Calculated properties

compound & theory & vibrational Helmholtz energy A$_{vib}$ at 50 K [meV atom⁻¹] & vibrational Helmholtz energy A$_{vib}$ at 100 K [meV atom⁻¹] & vibrational Helmholtz energy A$_{vib}$ at 200 K [meV atom⁻¹] & vibrational Helmholtz energy A$_{vib}$ at 298 K [meV atom⁻¹] & vibrational Helmholtz energy A$_{vib}$ at 600 K [meV atom⁻¹] & vibrational Helmholtz energy A$_{vib}$ at 1000 K [meV atom⁻¹] \\
\hline
delafossite CuEuO$_{2}$ & DFT-r2SCAN & 50 & 47 & 32 & 8 & -104 & -310 \\